Calculated properties

Sn3CSi6 (Cm); DFT-PBEsol (remark: doubtful: the cell and its end members may not have kept one structure); Sn2Si3–C2Si3 mixing energy (Cm endmembers as reference): 33.25 meV/atom
monoclinic SnC3Si6 (Cm, no. 8); DFT-r2SCAN (remark: doubtful: the cell and its end members may not have kept one structure); Sn2Si3–C2Si3 mixing energy (Cm endmembers as reference): -122.2 meV/atom